Calculations on Pd3Zn2In (space group P4/mmm) ([100] axis strained uniaxially by -2.4%) with GGA-PBEsol yield a mean density of states in a window of roughly ±0.2 eV centred on E_F of 0.331 states/eV per atom, an E_strain of -0.209 meV per atom and a longitudinal stress in uniaxial tension (+) or compression (−) of -0.278 GPa.

With N12, we obtain for ScNiAl2 (space group Cmcm) ([100] axis strained uniaxially by +1.2%) a mean density of states in a window of roughly ±0.2 eV centred on E_F of 0.478 states/eV per atom.

Calculations on TaCu5 (space group P-62m) with vdW-DF-cx yield a mean density of states in a window of roughly ±0.2 eV centred on E_F of 0.430 states/eV per atom.

Calculations on VRh8 (space group I4/mmm) with HISS (remark: doubtful: the average over energy may be far from the value at the Fermi level itself, and can even change the other way) yield a mean density of states in a window of roughly ±0.2 eV centred on E_F of 0.627 states/eV per atom.

With OFR2, we obtain for Au2Pb (space group Fm-3m) a mean density of states in a window of roughly ±0.2 eV centred on E_F of 0.412 states/eV per atom and a Fermi velocity averaged over the Fermi surface of 9.544 10⁵ m/s.

Calculations on La4Zn2In (space group R-3m) with HSE yield a mean density of states in a window of roughly ±0.2 eV centred on E_F of 0.877 states/eV per atom, an elastic constant C11 of 60.39 GPa, an elastic constant C12 of 35.87 GPa, an elastic constant C13 of 14.05 GPa, an elastic constant C33 of 79.42 GPa and an elastic constant C44 of -3.05 GPa.

Calculations on CoNi2Sn (space group P4/mmm) (on the lattice of RhNi2Sn) with r²SCAN yield a mean density of states in a window of roughly ±0.2 eV centred on E_F of 0.590 states/eV per atom, a Fermi velocity averaged over the Fermi surface of 3.432 10⁵ m/s, an electron spin polarization in an energy window around E_F of -15.82 % and a largest on-site spin moment of 1.783 μ_B.

Calculations on CrC2 (space group P6/mmm) with LDA (remark: not the ground state; doubtful: it relaxed to a cell whose proportions differ from the given one's by over 8%) yield a mean density of states in a window of roughly ±0.2 eV centred on E_F of 0.626 states/eV per atom, a Fermi velocity averaged over the Fermi surface of 3.962 10⁵ m/s and a largest on-site spin moment of 0.000 μ_B.